Calculated properties

- Al4PAs2Sb (space group I-4, no. 82): r2SCAN meta-GGA mean electron effective mass 0.29 m_e
- Hf2SnNbSe8 (space group P3m1): HSE06 hybrid DFT (remark: doubtful: it includes the strain energy of another functional's geometry) formation energy -1.06 eV/atom
- NbFePt2 (space group P4/mmm): r2SCAN meta-GGA formation energy -0.46 eV/atom
- WVS3Se (space group P3m1), +1.5% biaxial strain in the (0001) plane, other dimensions held: DFT-LDA density of states within about 0.2 eV of the Fermi level 0.406 states/eV per atom, spin polarisation near the Fermi level -41.51 %, largest spin moment on one atom 0.563 μB
- Al3P2As (space group P3m1, no. 156), +0.75% uniaxial strain along [1-100]: r2SCAN+rVV10 calculated smallest direct gap 2.836 eV
- Sn4MgSe2Te3 (space group R3m, no. 160), on the lattice of Pb4MgSe2Te3: GGA-PBEsol (remark: without LO-TO splitting) highest zone-center phonon frequency 191 cm-1
- hcp Cd (space group P63/mmc): optB86b-vdW density of states within about 0.2 eV of the Fermi level 0.245 states/eV per atom, mean Fermi velocity 13.26 10⁵ m/s, Drude plasma energy (mean over directions) 7.850 eV, Drude plasma energy (in the basal plane) 7.641 eV, Drude plasma energy (along c) 8.251 eV, resistivity times mean free path, ρλ (mean over directions) 12.36 10⁻¹⁶ Ω m²
- InGa2Ge (space group Pmmm, no. 47): r2SCAN meta-GGA (remark: doubtful: the k-mesh, or the interpolation on it, may be too coarse) density of states within about 0.2 eV of the Fermi level 0.411 states/eV per atom, mean Fermi velocity 9.610 10⁵ m/s